Calculated properties

H-transfer step from adsorbed CH$_3$NH to the Mo(110) surface, CH$_3$NH* → CH$_3$N* + H* by rev-vdW-DF2 => N-H separation at the saddle point for the dissociating bond 1.24 Å, modulus of the imaginary harmonic frequency of the transition structure on a rigid slab 765 1/cm, net Bader charge of the adsorbate at the transition state -0.74 e, E$_{ZPE}$(TS) − E$_{ZPE}$(IS) -0.18 eV
amorphous SiO$_2$ with 4.1×10¹⁴ OH/cm², pentakis(dimethylamido)tantalum adsorbed on a full inhibitor layer of acetic acid (bound by AcOH + OH* → C2H3O2* + H2O; 3.4 per nm²), less one molecule per cell,, 1.45 nm² surface unit cell by ωB97M-V//r2SCAN+rVV10 (remark: not checked against measurements; one patch of a glass that a learned potential made; the slab has a lower form) => energy of molecular adsorption, with negative values meaning bound -0.90 eV
gaseous GaMe(OtBu), name: (tert-butoxo)(methyl)gallium by ωB97M-V//ωB97X-D3(BJ) => Ga 4s character of the excess-electron orbital in the relaxed anion 32 %, Ga 4p character of the excess-electron orbital in the relaxed anion 27 %, C 2p character of the excess-electron orbital in the relaxed anion 18 %, O 2p character of the excess-electron orbital in the relaxed anion 8 %, C 2s character of the excess-electron orbital in the relaxed anion 4 %, fraction of the excess-electron orbital not spanned by the occupied free-atom shells at the anion equilibrium geometry 7 %
H$_3$O⁺-mediated hydrolytic rupture of the Zr–N bond of the oxidized zirconium nitride surface model ZrF$_3$-NHZr(OH)$_3$ in aqueous acid, hydrolysis in 1 M etchant with 3 extra explicit solvent waters by PBE0-D3(BJ)/SMD//B3LYP-D4 (remark: this method missed its lab check; includes the metal's uptake of water; the metal may hold too few waters; forms with a further bridge, which can be much lower, were left out) => ΔG$_{RC}$ relative to isolated reactants (T = 25 °C) -144.9 kJ/mol, ΔG(separated reactants → TS) at 25 °C for Zr–N rupture -84.2 kJ/mol, relative Gibbs energy of the post-reaction complex (25 °C, separated reactants as zero) -210.4 kJ/mol
hafnium(IV) oxide (HfO$_2$) (Pca2$_1$, orthorhombic), Y$_{\mathrm{Hf}}$ defect, total spin moment of 2 μB in the +1 charge state and 1 μB in the 0 charge state by DD-r2SCAN (remark: the same atoms are lower as another defect; the host itself traps this carrier about as well) => ε(+/0) − E$_v$ 0.86 eV, donor ionization energy (+/0) 6.02 eV
tetragonal (P42/nmc) HfO2 with Ce on 12.5% of the cation sites, with the dopants filling adjacent cation planes in turn, normal to the polar phase's c axis, stress-free, Hf28Ce4O64 cell by r2SCAN+rVV10 (remark: the tetragonal cell is distorted, and is tetragonal only on average) => average transverse effective charge Z*$_T$ of Ce 5.30 e, average transverse effective charge Z*$_T$ of Hf 5.30 e, average transverse effective charge Z*$_T$ of O -2.65 e
amorphous ternary oxide containing indium and zinc in a mole ratio of 2 to 1, O atom (bonded to 4 In; 3.44 Å from the defect) at an O vacancy (charge 0; the missing O was bonded to 3 In; nearest metals In at 1.7 Å, In at 1.8 Å, In at 2.8 Å, In at 3.3 Å and In at 3.7 Å) by r²SCAN (remark: not checked against measurements; a learned potential made the glass; with the core hole its sign may differ) => initial-state oxygen 1s core-electron binding energy minus its mean value in the film without defects 0.00 eV, initial-state O 1s core-level shift (CLS) from the same atom's binding energy in the pristine structure -0.05 eV
gas-phase protolysis Ir(acac)(CO)2 + HCl → IrCl(CO)2 + Hacac, Hacac: acetylacetone (enol), acac: acetylacetonate by PBE0-D3(BJ)//ωB97X-D3(BJ) (remark: the same calculation in ωB97M-V missed its lab check on activation energies; the saddle lies below the separated products) => enthalpic barrier at 298 K from infinitely separated reactants along the singlet reaction path 62.7 kJ/mol
the aqueous cleavage of the Si-Si bond of Si(SiH3)2(OH)-SiH3 (a cluster model of silicon) by HF, 4 further explicit waters, etchant at 1 mol/L, associative path by LC-ωPBE-D3(BJ)/SMD//B3LYP-D4 (remark: this method missed its lab check; the change with temperature is unreliable) => log10(k$_{Eyring}$/s⁻¹) per bond at 80 °C with 1 mol/L etchant -5.0
hydrogenated amorphous silicon carbonitride (a-SiCN:H, 39 at.% H, Si$_{36}$N$_{22}$C$_{28}$H$_{54}$ cell), reaction Si-CH3 + H2O → Si-OH + CH4 of one molecule with one Si-CH3 bond, one bond selected for low E$_{TS}$, r = 1.86 Å, θ(Si–C–X) = 109°/112°/113°, nearest neighbors of attacked Si: 3 N and 1 C, of leaving C: 3 H and 1 Si by rev-vdW-DF2 on r2SCAN+rVV10 geometries (remark: not checked against measurements; the glass is a bond-switching model) => relative energy ΔE of the reactant complex (free gas + empty glass = 0) -0.33 eV
gas-phase reaction HF + Si(OCH3)(OSiH3)3 → CH3OH + SiF(OSiH3)3, second reactant: a molecular model of a methoxy group; surface modeled: silica by r2SCAN-D4//ωB97X-D3(BJ) (remark: not checked against measurements) => enthalpy of reaction at 298 K -35.9 kJ/mol
antipolar Pbca ZrO$_2$ (001) slab in vacuum (6 cation layers), ε$_∥$ = -1.5% (biaxial), both faces clean, (hkl) in the 10.1 × 5.3 × 5.1 Å setting by r2SCAN+rVV10 (remark: not checked against measurements; the k-mesh can miss a band edge) => ionisation energy I (mean of top and bottom faces) 6.90 eV, mean electron affinity of the two faces 3.09 eV, calculated bandgap energy (counting any surface states) 3.81 eV
Ni single atom on pristine 1H-phase WS$_2$ monolayer, free-standing, as adsorbed by r2SCAN+rVV10 => electrons lost by Ni according to Bader charge analysis 0.38 e, Ni magnetic moment (Hirshfeld) 0.00 μB, total magnetization 0 μB, r$_{min}$(Ni–S) 2.10 Å, r$_{min}$(Ni–W) 2.52 Å
an isolated pair of neutral Sb and Ir atoms, lowest electronic state found by scalar-relativistic r2SCAN => HOMO energy at 0.9 Å -5.28 eV, HOMO energy at 1 Å -5.62 eV, HOMO energy at 1.1 Å -5.32 eV, HOMO energy at 1.2 Å -4.91 eV, HOMO energy at 1.3 Å -4.35 eV, HOMO energy at 1.4 Å -4.18 eV
amorphous InGaZnO_x (In/Ga/Zn molar ratio 4/2/3), Ga atom (bonded to 5 O; 3.73 Å from the defect) at an O vacancy holding one H (charge +1; as H on metal; the missing O was bonded to 3 In; nearest metals In at 2.1 Å, In at 2.2 Å, In at 2.4 Å, In at 3.1 Å and In at 3.2 Å) by r²SCAN (remark: such values missed their lab check; a learned potential made the glass) => ⁷¹Ga C_Q -12.2 MHz, η (EFG) 0.88
solute Ge(OH)₃-NHGeH₃ in liquid H2O, starting species, no attack yet on the dash-marked bond by ωB97M-V/SMD//B3LYP-D4 => Ge(central)–N(leaving) Wiberg index 0.89, intrinsic atomic orbital partial charge on the central germanium atom 1.73 e, q$_{IAO}$(leaving N) -1.09 e, HOMO energy level (E$_{HOMO}$) -9.652 eV, E$_{LUMO}$ (possibly a diffuse state) 0.614 eV
gaseous InCl(NEt2), name: chloro(diethylamido)indium by B2GP-PLYP-D3(BJ)//ωB97X-D3(BJ) (remark: not checked against measurements; the ion is at best metastable) => adiabatic ionization energy 6.92 eV
N vacancy near the interface of Si$_3$N$_4$ on the polar faces of Al$_{0.25}$Ga$_{0.75}$N, a-Si$_3$N$_4$/Al$_{0.25}$Ga$_{0.75}$N(000$\bar{1}$) N-face, interface 2, 3.7 Å into the a-Si$_3$N$_4$, site bonded to 3 Si by HSE06 (remark: one site in one model; the carrier is trapped on other atoms nearby; this method missed its lab check) => isotropic 14N hyperfine parameter at the most spin-polarized atom in charge state 0 27.3 MHz
reaction NiCl* → Ni* + Cl* on Al/Ni-terminated NiAl(110) precovered with 7.5 AlCl per nm², 0.94 nm² surface supercell by harmonic transition-state theory on optB88-vdW//rev-vdW-DF2 (remark: the same calculation in rev-vdW-DF2 missed its lab check on clean surfaces' barriers; the layer rearranges into a higher form than its reference, and a lower one may exist; an adsorbed state may be short-lived; the barrier may be far too high, as the top wasn't joined to the reactant; no saddle, as the path falls straight to the products) => 300 °C reverse rate constant per site at unit coverages, log10(k/s⁻¹) 1.3
PO adsorbed on Ru(0001) by optB88-vdW//rev-vdW-DF2 (remark: the same calculation in rev-vdW-DF2 missed its lab check) => reaction energy to form it from the gases H$_2$O, PH$_3$ and H$_2$ -2.05 eV
gas-phase association complex of Si(OCH$_3$)$_3$(CH$_2$CH$_2$CH$_3$) and cyclo-(OSiH$_2$OSiH$_2$) preceding formation of Si(OCH$_3$)$_2$(CH$_2$CH$_2$CH$_3$)(OSiH$_2$OSiH$_2$OCH$_3$), singlet; second reactant: a molecular model of a siloxane ring of two Si; surface modeled: silica by ωB97M-V//ωB97X-D3(BJ) (remark: not checked against measurements) => relative enthalpy at 298 K (vs. separated reactants) -36.1 kJ/mol
an isolated pair of neutral Be and Ag atoms, lowest electronic state found, positive if the Ag end is positive by scalar-relativistic r2SCAN => dipole moment at a separation of 0.125 Å 0.37 D, dipole moment at a separation of 0.15 Å 0.37 D, dipole moment at a separation of 0.2 Å 0.45 D, dipole moment at a separation of 0.25 Å -1.00 D, dipole moment at a separation of 0.3 Å -1.03 D, dipole moment at a separation of 0.35 Å -1.23 D
clean Si(001)-2x1, reaction C2H4(g) → C2H4* (addition to dangling bonds; one C atom bonds to each site) at neighbouring atoms of two dimers in one row (bare Ge and bare Ge), surface cell area 2.36 nm² by r2SCAN+rVV10 => TS bond distance C-Ge, shorter of the two bonds formed in the reaction 2.27 Å, distance between C and Ge at the transition state, the longer of two bonds the reaction forms 3.00 Å, lower bound on ν$_{imag}$ at the transition state 102 1/cm
diplatinum silicide (Pt$_2$Si) (I4/mmm, tetragonal), Pt$_{\mathrm{i}}$ defect by RPBE + transition-state theory with r2SCAN vibrations (remark: the same calculation in r2SCAN missed its lab check on diffusion in compounds) => log₁₀(D$_d$ / cm² s⁻¹) of the defect itself at 300 °C, perpendicular to the c axis -8.0